Crystal; Space group; Case; Theory; Calculated minimum vertical band gap [eV]
Na3V6N11; No. 100; -1% strain applied along the [100] axis; PBE0; 2.795
Ga4P3F3; No. 5; -; HSE06@PBE; 1.464
YScIn2N4; No. 69; +1.5% strain applied along the [010] axis; PBE; 1.272
Ba2PbHf3O9; P4/mmm; +1.5% biaxial strain in the (110) plane; PBEsol; 3.241